First-principles data

[ωB97X-D3(BJ)] gas-phase proton-transfer reaction Zn(CH3)2 + HI → Zn(CH3)I + CH4: activation entropy at 298 K and 1 bar relative to the separated reactants on the singlet surface = -127.3 J/(mol K), zero-point energy correction to the activation enthalpy from separated reactants (singlet pathway) = 0.8 kJ mol⁻¹
[ωB97X-D3(BJ)] gas-phase silylation Cu(dmap)2 + SiH4 → Cu(SiH3)(dmap) + Hdmap, Hdmap: 1-dimethylamino-2-propanol, dmap: 1-dimethylamino-2-propoxide: ΔS‡(298 K, 1 bar) relative to separated reactants on the doublet surface = -141.0 J/(mol K), ΔE_ZPE (doublet TS minus separated reactants) = -1.6 kJ mol⁻¹
[ωB97X-D3(BJ)] gas-phase protolysis Pt(CH3)2(cod) + N2H4 → Pt(NH2NH)(CH3)(cod) + CH4, cod: 1,5-cyclooctadiene: activation entropy at 298 K and 1 bar relative to the separated reactants on the singlet surface = -177.4 J/(mol K), zero-point energy correction to the activation enthalpy from separated reactants (singlet pathway) = -7.9 kJ mol⁻¹
[ωB97X-D3(BJ)] the gas-phase abstraction SiH3N(CH3)2 + OH → SiH2N(CH3)2 + H2O: ΔS‡(298 K, 1 bar) relative to separated reactants on the doublet surface = -126.3 J/(mol K), ΔE_ZPE (doublet TS minus separated reactants) = 3.8 kJ mol⁻¹
[ωB97X-D3(BJ)] reaction TiBr4(g) + Si2Cl6(g) → Ti(SiCl3)Br3(g) + SiBrCl3(g): activation entropy at 298 K and 1 bar relative to the separated reactants on the singlet surface = -192.8 J/(mol K), zero-point energy correction to the activation enthalpy from separated reactants (singlet pathway) = 1.2 kJ mol⁻¹
[ωB97X-D3(BJ)] the gas-phase silylation MoO2Br2 + SiHCl3 → MoO2(SiCl3)Br + HBr: activation entropy at 298 K and 1 bar relative to the separated reactants on the singlet surface = -155.5 J/(mol K), zero-point energy correction to the activation enthalpy from separated reactants (singlet pathway) = -8.0 kJ mol⁻¹
[ωB97X-D3(BJ)] the gas-phase abstraction MoBr4 + H → MoBr3 + HBr: activation entropy at 298 K and 1 bar (from separated reactants, quartet path) = -77.4 J/(mol K), zero-point contribution to the activation enthalpy (from separated reactants, quartet path) = 1.6 kJ/mol
[ωB97X-D3(BJ)] gas-phase protolysis Ru(C2H5)Cp(CO)2 + H2O2 → Ru(OOH)Cp(CO)2 + C2H6: activation entropy at 298 K and 1 bar relative to the separated reactants on the singlet surface = -163.4 J/(mol K), zero-point energy correction to the activation enthalpy from separated reactants (singlet pathway) = -10.0 kJ mol⁻¹
[ωB97X-D3(BJ)] gas-phase proton-transfer reaction BBr3 + N2H4 → BBr2NHNH2 + HBr: activation entropy at 298 K and 1 bar relative to the separated reactants on the singlet surface = -158.3 J/(mol K), zero-point energy correction to the activation enthalpy from separated reactants (singlet pathway) = -0.9 kJ mol⁻¹
[ωB97X-D3(BJ)] gas-phase proton-transfer reaction NbF5 + HCOOH → Nb(HCOO)F4 + HF: activation entropy at 298 K and 1 bar relative to the separated reactants on the singlet surface = -176.2 J/(mol K), zero-point energy correction to the activation enthalpy from separated reactants (singlet pathway) = 1.6 kJ mol⁻¹
[ωB97X-D3(BJ)] abstraction reaction SiHCl3 + CF3 → SiCl3 + CHF3 in the gas phase: ΔS‡(298 K, 1 bar) relative to separated reactants on the doublet surface = -137.6 J/(mol K), ΔE_ZPE (doublet TS minus separated reactants) = -7.7 kJ mol⁻¹
[ωB97X-D3(BJ)] bimolecular gas-phase exchange SnCl4 + BH3 → SnHCl3 + BH2Cl: activation entropy at 298 K and 1 bar relative to the separated reactants on the singlet surface = -136.9 J/(mol K), zero-point energy correction to the activation enthalpy from separated reactants (singlet pathway) = 12.9 kJ mol⁻¹
[ωB97X-D3(BJ)] addition RuO4(g) + CH3OH(g) → RuO2(OHCH2O)(OH)(g) (remark: spin-contaminated): activation entropy at 298 K and 1 bar relative to the separated reactants on the singlet surface = -127.5 J/(mol K), zero-point energy correction to the activation enthalpy from separated reactants (singlet pathway) = -12.4 kJ mol⁻¹
[ωB97X-D3(BJ)] gas-phase abstraction Ir(EtCp)(cod) + CH3 → Ir(cyclo[CH2CH2CHCHCH2CHCHCH])(EtCp) + CH4, cod: 1,5-cyclooctadiene: ΔS‡(298 K, 1 bar) relative to separated reactants on the doublet surface = -134.9 J/(mol K), ΔE_ZPE (doublet TS minus separated reactants) = -3.5 kJ mol⁻¹
[ωB97X-D3(BJ)] the gas-phase ligand exchange SiCl(CH3)3 + Si2H6 → SiH(CH3)3 + SiH3SiH2Cl: activation entropy at 298 K and 1 bar relative to the separated reactants on the singlet surface = -155.1 J/(mol K), zero-point energy correction to the activation enthalpy from separated reactants (singlet pathway) = 6.7 kJ mol⁻¹
[ωB97X-D3(BJ)] gas-phase protolysis Rh(C2H4)2(acac) + HCl → Rh(C2H4)2Cl + Hacac, Hacac: acetylacetone (enol), acac: acetylacetonate: activation entropy at 298 K and 1 bar relative to the separated reactants on the singlet surface = -138.0 J/(mol K), zero-point energy correction to the activation enthalpy from separated reactants (singlet pathway) = -0.7 kJ mol⁻¹